First-principles data

* CsGa3 in I-4m2: r²SCAN 11 component of the elastic stiffness tensor in Voigt notation 85.5 GPa, 12 component of the elastic stiffness tensor in Voigt notation 6.1 GPa, 13 component of the elastic stiffness tensor in Voigt notation 11.5 GPa, 33 component of the elastic stiffness tensor in Voigt notation 92.4 GPa, 44 component of the elastic stiffness tensor in Voigt notation 31.9 GPa, 66 component of the elastic stiffness tensor in Voigt notation 18.1 GPa
* MoRuV3 in C2/m: r²SCAN 44 component of the elastic stiffness tensor in Voigt notation 123 GPa, 55 component of the elastic stiffness tensor in Voigt notation 134 GPa, 66 component of the elastic stiffness tensor in Voigt notation 120 GPa, 15 component of the elastic stiffness tensor in Voigt notation 18.6 GPa, 25 component of the elastic stiffness tensor in Voigt notation -30.0 GPa, 35 component of the elastic stiffness tensor in Voigt notation 11.3 GPa
* NiScTi in Pnma: r²SCAN 11 component of the elastic stiffness tensor in Voigt notation 152 GPa, 12 component of the elastic stiffness tensor in Voigt notation 79.1 GPa, 13 component of the elastic stiffness tensor in Voigt notation 96.9 GPa, 22 component of the elastic stiffness tensor in Voigt notation 177 GPa, 23 component of the elastic stiffness tensor in Voigt notation 83.7 GPa, 33 component of the elastic stiffness tensor in Voigt notation 169 GPa
* As4HfLa2Y in P2/m: r²SCAN+rVV10 44 component of the elastic stiffness tensor in Voigt notation 74.9 GPa, 55 component of the elastic stiffness tensor in Voigt notation 74.5 GPa, 66 component of the elastic stiffness tensor in Voigt notation 56.0 GPa, 15 component of the elastic stiffness tensor in Voigt notation -25.4 GPa, 25 component of the elastic stiffness tensor in Voigt notation 25.8 GPa, 35 component of the elastic stiffness tensor in Voigt notation -0.8 GPa
* B6V5 in Cmmm: r²SCAN 11 component of the elastic stiffness tensor in Voigt notation 666 GPa, 12 component of the elastic stiffness tensor in Voigt notation 88.4 GPa, 13 component of the elastic stiffness tensor in Voigt notation 147 GPa, 22 component of the elastic stiffness tensor in Voigt notation 683 GPa, 23 component of the elastic stiffness tensor in Voigt notation 141 GPa, 33 component of the elastic stiffness tensor in Voigt notation 522 GPa
* Al2Se3 in Cc: r²SCAN 44 component of the elastic stiffness tensor in Voigt notation 23.2 GPa, 55 component of the elastic stiffness tensor in Voigt notation 22.1 GPa, 66 component of the elastic stiffness tensor in Voigt notation 20.6 GPa, 15 component of the elastic stiffness tensor in Voigt notation -3.1 GPa, 25 component of the elastic stiffness tensor in Voigt notation -0.8 GPa, 35 component of the elastic stiffness tensor in Voigt notation -5.5 GPa
* AsRh2SbTi2 in Pm: r²SCAN 46 component of the elastic stiffness tensor in Voigt notation 10.1 GPa
* C4H14N2O7S2Zn in P-1: r²SCAN+rVV10 44 component of the elastic stiffness tensor in Voigt notation 12.8 GPa, 55 component of the elastic stiffness tensor in Voigt notation 14.7 GPa, 66 component of the elastic stiffness tensor in Voigt notation 11.5 GPa, 14 component of the elastic stiffness tensor in Voigt notation -0.8 GPa, 15 component of the elastic stiffness tensor in Voigt notation 1.3 GPa, 16 component of the elastic stiffness tensor in Voigt notation 0.7 GPa
* CaGa2Pt2Ti in P-3m1: r²SCAN 11 component of the elastic stiffness tensor in Voigt notation 221 GPa, 12 component of the elastic stiffness tensor in Voigt notation 128 GPa, 13 component of the elastic stiffness tensor in Voigt notation 48.1 GPa, 33 component of the elastic stiffness tensor in Voigt notation 105 GPa, 44 component of the elastic stiffness tensor in Voigt notation 26.0 GPa, 14 component of the elastic stiffness tensor in Voigt notation 4.4 GPa
* HfRhZn2 in Pmmn: r²SCAN 44 component of the elastic stiffness tensor in Voigt notation 72.9 GPa, 55 component of the elastic stiffness tensor in Voigt notation 44.1 GPa, 66 component of the elastic stiffness tensor in Voigt notation 57.3 GPa
* C4H14F4N2O2V in P-1: r²SCAN+rVV10 44 component of the elastic stiffness tensor in Voigt notation 13.9 GPa, 55 component of the elastic stiffness tensor in Voigt notation 16.6 GPa, 66 component of the elastic stiffness tensor in Voigt notation 12.6 GPa, 14 component of the elastic stiffness tensor in Voigt notation 1.2 GPa, 15 component of the elastic stiffness tensor in Voigt notation 10.4 GPa, 16 component of the elastic stiffness tensor in Voigt notation 1.3 GPa
* Ag4Al4Sc3 in Immm: r²SCAN 11 component of the elastic stiffness tensor in Voigt notation 122 GPa, 12 component of the elastic stiffness tensor in Voigt notation 54.7 GPa, 13 component of the elastic stiffness tensor in Voigt notation 63.1 GPa, 22 component of the elastic stiffness tensor in Voigt notation 192 GPa, 23 component of the elastic stiffness tensor in Voigt notation 61.8 GPa, 33 component of the elastic stiffness tensor in Voigt notation 184 GPa